With LDA, we obtain for the (11-20) surface of BeZnO2 in P3m1 (5.9 Å film) an electron affinity of 4.02 eV.
With PBEsol, we obtain for LN-type ZnSnO₃ a highest zone-center phonon frequency of the computed cell of 667.7 1/cm.